DFT results

- Ag8In3 (space group #12): HSE calculated band gap 0.0 eV
- VCo3 (space group R-3m), (0001) surface, 19.9 Å film: r2SCAN+rVV10 (remark: doubtful) workfunction 5.1 eV
- Fe2Pt2PdNi (space group #8), (010) slab, 3.8 Å film: r²SCAN net magnetization 1.5 μB per atom
- Zr2PdSb3 (space group #115), neutral vacant palladium site, 24-atom cell, from the pure elements: r2SCAN-L (remark: doubtful: it includes the strain energy of another functional's geometry) defect formation energy 1.0 eV
- Ti2TaAl9 (space group #2), silicon replacing aluminum (site 3 of 4), 1 in 18: GGA-PBEsol DOS within ~0.4 eV of E_F 0.314 states/eV per atom
- Mn2AsSb (space group #187): MACE-MPA-0 (machine-learned potential) ΔH_f -0.2 eV per atom
- Ga6Se5S (space group #156), neutral vacant selenium site (site 2 of 5), 36-atom cell, from the pure elements: HSE06+D3(BJ) (remark: doubtful: it includes the strain energy of another functional's geometry) defect formation energy 3.4 eV
- Mn3PtS8 (space group R-3m), neutral Mn-on-S antisite (next to 3 Mn), 24-atom cell: rVV10 (remark: doubtful: the moment doesn't fit the electron count, so bands are partly filled on this k-mesh) net magnetic moment of the simulation cell (spin only) 14.19 μ_B, max. atomic spin moment m_s 3.053 μ_B
- Mg6Rh2Pd (space group #164): r2SCAN+rVV10 DOS within ~0.2 eV of E_F 0.257 states/eV per atom
- LaNi2Zn5 (space group Immm), (010) surface, 3.6 Å film: r²SCAN workfunction 3.7 eV
- Sc6Zn6Sn2Si (space group #12): r²SCAN calculated band gap 0.0 eV
- KMgSbBr5Cl (space group #1): PET-OMat-S (machine-learned potential) speed of sound (shear waves, polycrystal) 1.297 km s⁻¹, elastic-constant Debye temperature T_D 131.4 K